Calculated properties

## Sc₄Ru₃Si (P4/mmm, No. 123), neutral antisite ruthenium on the silicon sublattice (Ru_Si), 32 atoms/cell
HSE06 results
electronic density of states near the Fermi level (within about 0.4 eV): 0.424 states/eV per atom

## SrZnGa2Sn (Imm2), (100) surface, 6.7 Å film
HISS results
WF: 4.1 eV